DFT results

ZB GaAs, tin replacing gallium (Sn_Ga), net charge +1 e by r2SCAN (remark: such values missed their lab check; one k-point can split like atoms by about 0.3 eV) → initial-state As 3d binding-energy shift from the perfect crystal (mean over 4 atoms 2.6 Å from the defect's centre) 0.51 eV